Calculated properties

Compound, Space group, System, Functional, Result
Li2CaTiO4, "I-42m, No. 121", -, r2SCAN meta-GGA, B0 86 GPa
Rh5Si3, "Pbam, No. 55", (100) facet, DFT (PBEsol), surface energy γ 2.18 J m⁻²
BiAsO3, Cc, -, DD-RSH-CAM with spin-orbit coupling, theoretical excess of the smallest direct bandgap over the fundamental bandgap at the DD-RSH-CAM level 0.03 eV
GeMo4Se8, F-43m, (311) surface, r2SCAN+rVV10, surface energy γ 0.79 J m⁻²
VOF, "I4/m, No. 87", temperature: 300, r2SCAN+U, "four-phonon scattering fraction for heat-carrying modes at 300 K from the Boltzmann transport equation with r2SCAN+U 4.6 %; thermal-conductivity-weighted median phonon mean free path Λ50 at 300 K (Boltzmann transport, r2SCAN with Hubbard U) 31.2 nm"
Cd2Te3Br4, "P-3m1, No. 164", -, "r2SCAN+D4 with the gap of HSE06, with independent particles", extinction coefficient κ of the film at a wavelength of 193 nm 0.99; film n at 193 nm 1.70
CsFeF6, "R-3, No. 148", -, HSE06 hybrid DFT, theoretical smallest direct gap 4.26 eV; ρ 3.43 g cm⁻³; decomposition energy (negative if stable) -36 meV/atom
SrAcGaTiO6, "R3, No. 146", nonmagnetic calculation, PBE0, theoretical smallest direct gap 5.71 eV; ρ 7.30 g cm⁻³
Co2BeSi, "Fm-3m, No. 225", -, r2SCAN meta-GGA, atomic volume 9.4 Å^3/atom
luzonite Ga3AlAs4, "P-43m, No. 215", -, DD-r2SCANH with spin-orbit coupling, energy by which the lowest direct gap exceeds the band gap with the DD-r2SCANH functional 0.00 eV
KMgHF2, "Pmma, No. 51", -, r2SCAN+rVV10, ρ 2.73 g cm⁻³; decomposition energy (negative if stable) 13 meV/atom; cohesive energy per atom 3.90 eV per atom
NH4In8(PH4)I10, Pm, -, r2SCAN meta-GGA, high-frequency dielectric constant ε∞ (r2SCAN) 6.83
CoNi2Si6, "C2/c, No. 15", "(001) facet, nonmagnetic calculation", DFT (PBEsol), surface energy γ 1.42 J m⁻²
ScW4C5, "P63/mmc, No. 194", (10-12) facet, r2SCAN meta-GGA, surface energy γ 3.25 J m⁻²
MgGaON, "Pca21, No. 29", -, Boltzmann equation in r2SCAN, "relative coherence contribution to the lattice thermal conductivity at 300 K (BTE, r2SCAN) 0.48 %; lattice thermal conductivity anisotropy ratio κ_max/κ_min at 300 K (BTE, r2SCAN) 1.58; lattice thermal conductivity along the least conductive direction at 300 K (BTE, r2SCAN) 41.44 W m-1 K-1; average relative linewidth ⟨Γ/ω⟩ at 300 K from the r2SCAN phonon Boltzmann equation 0.42 %; average lattice thermal conductivity at 300 K from the Boltzmann transport equation with r2SCAN 54.06 W m-1 K-1; mean phonon thermal conductivity κph at 300 K and 20 nm grain size calculated with the r2SCAN functional 10.6 W m-1 K-1"
Ca4NiGe, "Cmce, No. 64", -, "a learned potential, on a structure that the potential relaxed and DFT didn't", "volume after relaxation with a machine-learning interatomic potential instead of DFT 28.35 Å^3/atom; MLFF formation energy E_form of the MLFF-optimised structure without DFT re-optimisation -0.268 eV per atom; ML-potential decomposition energy (negative if stable, structure relaxed by the potential and not by DFT) 95 meV/atom"